Compound & System & Theory & Remark & Result \\
\hline
pristine (10-10)-oriented slab of wurtzite-phase ZnO & surface O atom (bonded to 3 Zn, and to Zn of the adsorbate; level with the adsorbate-free surface's top heavy atom) beside the adsorbed product of the step ZnEt2 → ZnEt* + Et*, surface coverage 0.75 nm⁻² & PBEsol ΔSCF on r2SCAN+rVV10 geometries & its lab check passed, but had no case like this; the product may have lower forms & E_B(O 1s) (adsorbate-free surface E_vac = 0, calibrated to one experimental line) 535.61 eV; O 1s binding energy shift relative to the substrate peak -0.01 eV \\
clean (111) surface of aluminum & O atom (bonded to C; one of 2 alike) of intact adsorbed CoCp(CO)2, surface coverage 0.91 nm⁻² & r2SCAN ΔSCF on r2SCAN+rVV10 geometries & its lab check passed, but had no case like this; partly dissociated, with a bond stretched by over 18% & O 1s core-level binding energy relative to E_F (calibrated against one experimental peak) 532.51 eV \\
bare Pt(111) & O atom (in C12H9Co2O6; bonded to C; O-C 1.14 Å; one of 2 alike) of reacted dicobalt hexacarbonyl tert-butylacetylene (split into C12H9Co2O6 (on Pt) and H (on Pt)), coverage 0.94 per nm² & PBEsol ΔSCF on r2SCAN+rVV10 geometries & its lab check passed, but had no case like this; other products may be lower; a charge-transfer final state, so the main line may lie higher & O 1s core-level binding energy relative to E_F (calibrated against one experimental peak) 532.51 eV \\
structurally distorted (100)-oriented cubic TaN with a bare surface & O atom (bonded to Mo, and to Ta of the surface) of intact adsorbed MoOCl4, surface coverage 0.65 nm⁻² & r2SCAN ΔSCF on r2SCAN+rVV10 geometries & its lab check passed, but had no case like this; the thin slab distorts; the surface is metastable, as it has a lower form; partly dissociated, with a bond stretched by over 18%; the slab is probably too thin, so it may be 0.4 eV off; at best metastable, as a reacted form is lower & O 1s core-level binding energy relative to E_F (calibrated against one experimental peak) 529.74 eV \\
α-Al₂O₃ (0001) (hydroxylated, bridging OH: 15.3 nm⁻²) & surface O atom (bonded to H and 2 Al, and to Si of the adsorbate; level with the adsorbate-free surface's top heavy atom) beside the adsorbed product of the step O-H* + O-SiCl3* → (O)2SiCl2* + HCl (earlier: SiCl4 binds at O-H and loses Cl as HCl), surface coverage 0.73 nm⁻² & HSE06 ΔSCF on r2SCAN+rVV10 geometries & its lab check passed, but had no case like this; the product may have lower forms & E_B(O 1s) (adsorbate-free surface E_vac = 0, calibrated to one experimental line) 536.55 eV; O 1s binding energy shift relative to the substrate peak 2.40 eV \\
OH/NH-terminated β-Si₃N₄(0001) with 6.0 OH nm⁻² and 6.0 NH nm⁻² & surface O atom (bonded to Si, and to Al of the adsorbate; accepting 2 H bonds from N; 0.1 Å below the adsorbate-free surface's top heavy atom) beside intact adsorbed AlCl3, surface coverage 0.67 nm⁻² & HSE06 ΔSCF on r2SCAN+rVV10 geometries & its lab check passed, but had no case like this; the surface is metastable, as it has a lower form; a bond of the surface opens & E_B(O 1s) (adsorbate-free surface E_vac = 0, calibrated to one experimental line) 536.83 eV \\
bare, unpassivated (001) surface of the monoclinic polymorph of HfO₂ & surface O atom (bonded to 2 Hf, and to Zr of the adsorbate; 0.2 Å above the adsorbate-free surface's top heavy atom) beside intact adsorbed ZrCl4, surface coverage 0.95 nm⁻² & PBEsol ΔSCF on r2SCAN+rVV10 geometries & its lab check passed, but had no case like this; the surface is metastable, as it has a lower form; partly dissociated, with a bond stretched by over 18%; a bond of the surface opens & E_B(O 1s) (adsorbate-free surface E_vac = 0, calibrated to one experimental line) 536.21 eV; O 1s binding energy shift relative to the substrate peak 0.03 eV \\
bare Si₀.₅Ge₀.₅(100) in the p(2×2) buckled-dimer reconstruction & O atom (bonded to C) of intact adsorbed CO, surface coverage 0.82 nm⁻² & r2SCAN ΔSCF on r2SCAN+rVV10 geometries & one random arrangement of the alloy; less sure, as electrons probably drifted into a level that the hole pulls down & E_B(O 1s) (adsorbate-free surface E_vac = 0, calibrated to one experimental line) 538.28 eV \\
hydroxylated cubic bixbyite Y₂O₃(111) (3.1 bridging OH/nm²) & O atom (in C5H7O2; bonded to C, and to 2 Y of the surface) of reacted acetylacetone (enol) (split into C5H7O2 (on Y) and H (on O)), surface coverage 0.52 nm⁻² & r2SCAN ΔSCF on r2SCAN+rVV10 geometries & its lab check passed, but had no case like this; other products may be lower & E_B(O 1s) (adsorbate-free surface E_vac = 0, calibrated to one experimental line) 535.75 eV; O 1s binding energy shift relative to the substrate peak 2.86 eV; O 1s XPS shift due to initial-state effects, measured from the substrate's own peak 2.09 eV; final-state (screening) contribution to the O 1s binding energy shift from the substrate line 0.77 eV \\
(0001) face of hexagonal-phase La₂O₃ after hydroxylation, with OH at an areal density of 10.0 nm⁻² & surface O atom (bonded to H and 2 La, and to Al of the adsorbate; donating an H bond to O; 0.1 Å above the adsorbate-free surface's top heavy atom) beside the adsorbed product of the step O-H* + AlMe2(OiPr) → O-AlMe(OiPr)* + CH4, surface coverage 0.83 nm⁻² & PBEsol ΔSCF on r2SCAN+rVV10 geometries & its lab check passed, but had no case like this; one of several forms of this termination; the surface is metastable, as it has a lower form; the product may have lower forms; a little less sure, as it converged slowly & E_B(O 1s) (adsorbate-free surface E_vac = 0, calibrated to one experimental line) 535.16 eV \\
α-cristobalite SiO₂(101) surface with 4.9 single silanol groups per nm² & surface O atom (bonded to H and Si, and to Ga of the adsorbate; donating an H bond to O; 0.1 Å below the adsorbate-free surface's top heavy atom) beside intact adsorbed GaI3, surface coverage 0.61 nm⁻² & r2SCAN ΔSCF on r2SCAN+rVV10 geometries & its lab check passed, but had no case like this & E_B(O 1s) (adsorbate-free surface E_vac = 0, calibrated to one experimental line) 539.28 eV; O 1s binding energy shift relative to the substrate peak 1.30 eV; O 1s XPS shift due to initial-state effects, measured from the substrate's own peak 1.51 eV; final-state (screening) contribution to the O 1s binding energy shift from the substrate line -0.21 eV \\
AlN(0001) with 75% OH and 25% H₂O on the top-layer Al sites & surface O atom (bonded to H and Al, and to Al of the adsorbate; level with the adsorbate-free surface's top heavy atom; one of 3 alike) beside intact adsorbed AlCl3, surface coverage 1.00 nm⁻² & HSE06 ΔSCF on r2SCAN+rVV10 geometries & its lab check passed, but had no case like this; the slab has an unscreened polarization field; the surface is metastable, as it has a lower form; the slab's own field lowers the top's lines by roughly 0.55 eV against the substrate's; a bond of the surface opens & E_B(O 1s) (adsorbate-free surface E_vac = 0, calibrated to one experimental line) 536.89 eV \\